At the HSE06 ΔSCF on r2SCAN+rVV10 geometries level, a surface Hf atom (bonded to 6 O, and to F of the adsorbate; 1.6 Å below the adsorbate-free surface's top heavy atom) beside intact adsorbed SiF2 on hydroxylated monoclinic HfO2(-111) surface (2.3 terminal OH/nm², 2.3 bridging OH/nm²) (θ = 0.76 nm⁻²) (remark: its lab check passed, but had no case like this; less sure for a transition metal in a compound) shows a ΔBE(Hf 4f7/2) vs. the substrate peak of 0.45 eV.